Within PBEsol + defect scattering theory, interstitial N next to a vacancy of Si in HfSi2 (space group Cmcm) (vacancy on the 4c Si site whose nearest neighbor is Si at 2.39 Å) (remark: not checked against measurements) is found to have a residual resistivity in the dilute limit (averaged over directions) of 57.7 μΩ cm per at.%.
Within transition-state theory on HSE06-D3(BJ)//r2SCAN+rVV10 with a ωB97M-V cluster correction, the reaction O-SiH2(NHtBu)* + N2O → O-SiH(NHtBu)(OH)* + N2 (oxidant's insertion; following O-H* + SiH2(NHtBu)2 → O-SiH2(NHtBu)* + tBuNH2; the grafted Si is bonded to one O of the surface) on hydroxylated α-cristobalite SiO2(101) (single silanols, 4.9 OH/nm²) (1.63 nm² cell) (remark: not checked against measurements; a lower path may exist) is found to have a log10 of the rate of crossing the barrier in s⁻¹ (from the gas at 1 Torr, per free site, 100 °C) of -21.0, a log10 of the rate of crossing the barrier in s⁻¹ (from the gas at 1 Torr, per free site, 200 °C) of -15.9, a log10 of the rate of crossing the barrier in s⁻¹ (from the gas at 1 Torr, per free site, 300 °C) of -12.5, a log10 of the rate of crossing the barrier in s⁻¹ (from the gas at 1 Torr, per free site, 400 °C) of -10.1, a log10 of the rate constant of crossing the barrier in s⁻¹ (from the adsorbed state, 100 °C) of -14.3 and a log10 of the rate constant of crossing the barrier in s⁻¹ (from the adsorbed state, 200 °C) of -8.5.